Computed values

wurtzite zinc oxide (space group P63mc), pair made of a zinc monovacancy and a hydrogen interstitial defect, charge +1, spin 1, about Cs symmetry, nucleus: Zn with 4 O at 1.94 to 2.01 Å, 2.01 Å from the atom with the most spin, mean of 2 alike, the higher in isotropic coupling's size of 2 such
functional: HSE06
quadrupole coupling eQVzz/h of ⁶⁷Zn: 17.9 MHz
field-gradient asymmetry η: 0.26
net spin on the atom (in its Voronoi cell): 0.005 electrons
net s spin on the atom (in its PAW sphere): -0.005 electrons
net p spin on the atom (in its PAW sphere): -0.006 electrons
net d spin on the atom (in its PAW sphere): 0.017 electrons

monoclinic IGZO (InGaZnO4) (space group P2/m), silver at the gallium position, Ga and Zn ordered in rows, charge -1, spin 1/2, about Cs symmetry, nucleus: Zn with 5 O at 2.00 to 2.13 Å, 3.12 Å from the atom with the most spin, mean of 2 alike
functional: HSE06
quadrupole coupling eQVzz/h of ⁶⁷Zn: -10.4 MHz
field-gradient asymmetry η: 0.62
net spin on the atom (in its Voronoi cell): -0.002 electrons
net s spin on the atom (in its PAW sphere): -0.001 electrons
net p spin on the atom (in its PAW sphere): -0.001 electrons